First-principles data

According to r2SCAN, wolframite-type MnMoO4 (P2/c) (-2.25% biaxial strain in the (001) plane, other dimensions held) has a mean NN distance of 1.867 Å, a shortest Mo–neighbor distance in the first coordination shell of 1.793 Å and a maximum distance from Mo to its first-shell neighbors of 2.139 Å.
At the r2SCAN level, Sc₃IrCuNiAl₃ (P6̄2m, No. 189) (on the lattice of Y3IrCuNiAl3) shows a mean NN distance of 2.713 Å and an average distance from the Sc site to its 11 nearest neighbors of 3.070 Å.
According to HSE06, CaZrNb₂O₈ (I4̄m2, No. 119) (+3% shear strain between [110] and [001]) has a mean NN distance of 1.895 Å, a shortest Zr–neighbor distance in the first coordination shell of 2.159 Å and a maximum distance from Zr to its first-shell neighbors of 2.456 Å.
According to PBEsol, 2H delafossite CuCrO₂ (spins up-down-up-down) has a mean NN distance of 1.870 Å.
According to r2SCAN, In4Te3 (Pnnm) (-4.5% biaxial strain in the (100) plane, other dimensions held) has a mean NN distance of 2.855 Å, a shortest In–neighbor distance in the first coordination shell of 2.752 Å and a maximum distance from In to its first-shell neighbors of 3.366 Å.
According to HSE06, InSbF₆ (R3̄, No. 148) (on the lattice of InAsF6) has a mean NN distance of 2.031 Å and an average distance from the Sb site to its 6 nearest neighbors of 1.898 Å.
At the PBEsol level, MnTiSb₂ (P3̄m1, No. 164) (spins up-up-down) shows a mean NN distance of 2.689 Å.
According to r2SCAN, Au₆Sn₂Bi₃Sb (Amm2, No. 38) (+1.6% uniaxial strain along [001], other dimensions held) has a mean NN distance of 2.869 Å, a shortest Bi–neighbor distance in the first coordination shell of 2.864 Å and a maximum distance from Bi to its first-shell neighbors of 3.288 Å.
According to r2SCAN, Y₂Pt₆B (Fm3̄m, No. 225) (on the lattice of Sc2Pt6B) has a mean NN distance of 2.282 Å and an average distance from the Y site to its 12 nearest neighbors of 2.893 Å.
At the HSE06+D3 level, LaAlCl₆ (C2, No. 5) (on the lattice of YAlCl6) shows a mean NN distance of 2.377 Å and an average distance from the La site to its 6 nearest neighbors of 2.755 Å.
At the r2SCAN level, Ti₃Si₅C₈ (P3m1, No. 156) (on the lattice of Zr3Si5C8) shows a mean NN distance of 1.981 Å and an average distance from the Ti site to its 4 nearest neighbors of 2.079 Å.
According to PBEsol, Pb₃Ge₂O₇ (R3̄c, No. 167) (on the lattice of Pb3Si2O7) has a mean NN distance of 1.892 Å and an average distance from the Ge site to its 4 nearest neighbors of 1.762 Å.
At the r2SCAN level, La₂Ag₃Al (Fmmm, No. 69) (+6.75% shear strain between [001] and [010]) shows a mean NN distance of 2.854 Å, a shortest Ag–neighbor distance in the first coordination shell of 2.612 Å and a maximum distance from Ag to its first-shell neighbors of 2.905 Å.
According to r2SCAN, Pd₁₂InSn₂ (I4/m, No. 87) (on the lattice of Ag12InSn2) has a mean NN distance of 2.939 Å and an average distance from the Pd site to its 12 nearest neighbors of 2.963 Å.
According to r2SCAN, Cu3AuSn6 (R-3m) (on the lattice of Pd3AuSn6) has a mean NN distance of 2.755 Å and an average distance from the Cu site to its 8 nearest neighbors of 2.790 Å.
At the r2SCAN level, Rb₂LaInO₄ (P2/m, No. 10) (on the lattice of Rb2LaYO4) shows a mean NN distance of 2.485 Å and an average distance from the In site to its 6 nearest neighbors of 2.323 Å.